DFT results

Compound; Symmetry; Case; Functional; Calculated band gap [eV]; measured
α-BeO; -; +3% strain along [0001], no Poisson relaxation; HSE06@PBE; 9.11; unstrained BeO (wurtzite, P63mc): band gap 10.5 eV (approximate value)
LiZn2InSe4; I-42m, #121; external pressure of 0.5 GPa; HSE06@PBE; 2.24; -